At the harmonic transition-state theory on optB88-vdW//rev-vdW-DF2 level, bond cleavage in Ta(NH)I4* yielding TaNI4* + H* on ε-TaN(10-11) terminated by N atoms (remark: the same calculation in rev-vdW-DF2 missed its lab check on barriers; only an estimate, as no saddle converged; further bonds break past the saddle) shows a base-10 logarithm of the forward reaction rate constant in s⁻¹ at 200 °C of 6.8, a base-10 logarithm of the forward reaction rate constant in s⁻¹ at 300 °C of 7.9, a base-10 logarithm of the forward reaction rate constant in s⁻¹ at 400 °C of 8.7 and a base-10 logarithm of the per-site reverse rate constant in s⁻¹ at 300 °C and unit coverages of -1.0.

According to harmonic transition-state theory on rev-vdW-DF2, the reaction TiCpCl3* → Ti(cyclo[CCHCHCHCH])Cl3* + H* on Si-terminated C54-TiSi2(111) precovered with 7.3 CH3 per nm² (1.36 nm² cell) (remark: this method missed its lab check on clean surfaces' barriers; the surface itself rearranges; the layer rearranges into a lower form than its reference; counts from the reactant's rearranged layer; the top may be too high, as its layer is in a higher form than the reactant's; may include a further rebuilding of the surface; may be too fast, as any rise to the separated fragments isn't counted) has a base-10 logarithm of the forward reaction rate constant in s⁻¹ at 200 °C of -10.4, a base-10 logarithm of the forward reaction rate constant in s⁻¹ at 300 °C of -6.5 and a base-10 logarithm of the forward reaction rate constant in s⁻¹ at 400 °C of -3.7.